Calculated properties

When cobalt at the hafnium position (Co_Hf) in Hf1 O4 Zr1 (space group No. 7) (total magnetic moment 4 μB for q = -1 and 3 μB for q = -2) is calculated with HISS (remark: the host also self-traps holes; such values missed their lab check), the PL FWHM (0 K, hole capture, initial charge -2) is 0.52 eV.
When the reaction O(g) → O(surface) on O-adsorbed Ge(100) (θ = 12.5 O/nm², clean starting surface: p(2×2), buckled dimers) (lateral cell area of 1.28 nm²) is calculated with r2SCAN+rVV10 (remark: this method missed its lab check on metals; a rebuilt layer, which a real surface needn't reach), the mean ΔE_rxn from zero up to this coverage is -5.62 eV.
We ran RPBE//rev-vdW-DF2 on CH3 on Co/Si-terminated CoSi2(110) (remark: the same calculation in rev-vdW-DF2 missed its lab check on binding energies) and found that its adsorption Gibbs free energy ΔG_ads(T, p) at T = 200 °C and p = 10 Pa, harmonic approximation is -0.56 eV, its adsorption Gibbs free energy ΔG_ads(T, p) at T = 300 °C and p = 10 Pa, harmonic approximation is -0.32 eV and its adsorption Gibbs free energy ΔG_ads(T, p) at T = 400 °C and p = 10 Pa, harmonic approximation is -0.08 eV.
When randomly distributed N interstitials in Co1 Si1 (space group No. 198) (N_defects/N_sites = 6.2/100) is calculated with DFT-PBEsol (remark: run without spin, though such a defect may be magnetic), the electronic density of states at the Fermi energy, N(EF) is 0.33 states/(eV atom).
When the gas-phase reaction MoOCl4 + SiCl(OSiH3)3 → Mo(OSi(OSiH3)3)Cl5 (second reactant: a molecular model of a chloride; surface modeled: silica) is calculated with transition-state theory with Eckart tunneling on r2SCAN-D4//ωB97X-D3(BJ) (remark: not checked against measurements), the common logarithm of the high-pressure limiting rate coefficient in cm³ molecule⁻¹ s⁻¹ at 100 °C is -32.1, the common logarithm of the high-pressure limiting rate coefficient in cm³ molecule⁻¹ s⁻¹ at 200 °C is -29.0, the common logarithm of the high-pressure limiting rate coefficient in cm³ molecule⁻¹ s⁻¹ at 300 °C is -26.9 and the common logarithm of the high-pressure limiting rate coefficient in cm³ molecule⁻¹ s⁻¹ at 400 °C is -25.4.
When the O-site F dopant in a-Ga2O3 (O site, d(Ga–O) = 1.86, 1.86, 1.91 Å in the defect-free cell) is calculated with DD-PBE0 (remark: a learned potential made the glass; not checked against measurements; one site in one model), the reaction energy for filling the oxygen vacancy with ½F2 (charge state 0 → +1, Fermi level at the CBM, negative if favorable) is -2.92 eV and the reaction energy for filling the oxygen vacancy with ½F2 (charge state +2 → +1, Fermi level at the CBM, negative if favorable) is -6.80 eV.
When the reaction Mo(N(CH3)2)4* + O* → Mo(CH3NCH2)(N(CH3)2)3* + OH* on Mo(110) is calculated with optB88-vdW//rev-vdW-DF2 (remark: the same calculation in rev-vdW-DF2 missed its lab check), the transition-state energy relative to the separately adsorbed reactants is 1.38 eV.
When PH2* on Pt(111) is calculated with rev-vdW-DF2, the shortest P–Pt bond length between adsorbate and surface is 2.24 Å and the intramolecular P–H bond length of the adsorbed species is 1.42 Å.